DFT results

Formula	Symmetry	Functional	Result
tetragonal Ta-Nb-Fe compound TaNbFe<sub>2</sub>	#123	r2SCAN meta-GGA	mean Bader basin volume (Ta) 14.8 Å³; mean Bader basin volume (Nb) 14.5 Å³; mean Bader basin volume (Fe) 14.3 Å³
AgAsS	Pnma	HSE06 hybrid DFT	computed band gap 0.6 eV